| formula | symmetry | case | method | remark | result |
|---|---|---|---|---|---|
| aluminum thallium phosphide AlTlP2 | I-42d, #122 | - | r2SCAN meta-GGA | without LO-TO splitting | maximum zone-center phonon frequency (no LO-TO splitting) 444 cm^-1 |
| lead hafnium zirconium oxide Pb2HfZrO6 | P1, #1 | - | HSE06 hybrid DFT | doubtful: it includes the strain energy of another functional's geometry | mixing enthalpy with respect to Cm PbZrO3 and Cm PbHfO3 -4.211 meV per atom |
| lanthanum ditelluride | C2/m, #12 | - | r2SCAN meta-GGA | - | E_f -1.5 eV per atom |
| HgPb3Se3Te | R3m | at 4 GPa | r2SCAN meta-GGA | - | atomic volume 26 Å³ per atom |
| magnesium silver tin selenide MgAg2SnSe4 | P-42m, #111 | -1.5% uniaxial deformation along [001] | PET-MAD-S 1.6 (machine-learned potential) | - | lowest Γ-point phonon frequency excluding acoustic modes (imaginary reported as negative) 23.60 cm^-1 |
| Co-Cu compound Co3Cu | P4/mmm, #123 | - | DFT-LDA | - | E_f 0.1 eV per atom |
| Cd2OSTe4Zn4 | C2, #5 | - | SevenNet-l3i5 (machine-learned potential) | - | polycrystalline shear wave velocity 1.698 km s⁻¹; Debye temperature (elastic) 191.3 K |
| barium nickel zinc bromide BaNiZnBr6 | P312, #149 | - | TASK | - | maximum local spin moment 1.585 Bohr magnetons |
| W-Mo-Co-Ru compound W2Mo4CoRu3 | Amm2, #38 | - | HSE06 hybrid DFT | - | electronic density of states near the Fermi level (within about 0.4 eV) 0.430 states/eV per atom; degree of spin polarisation around EF -30.18 %; maximum local spin moment 2.057 Bohr magnetons |
| calcium lanthanum tantalum oxide Ca2LaTaO6 | R-3, #148 | - | SevenNet-l3i5+D3(BJ) (machine-learned potential) | - | E_f -3.2 eV per atom |
| Ge3Bi2SeTe5 | R3m | - | r2SCAN+rVV10 | - | E_f -0.1 eV per atom |
| 2H-germanium | - | under biaxial strain of +2.4% in the (11-20) plane, other dimensions fixed | vdW-DF3-opt2 | - | strain energy 12.72 meV per atom; avg. in-plane stress (+ = tension) 3.457 GPa |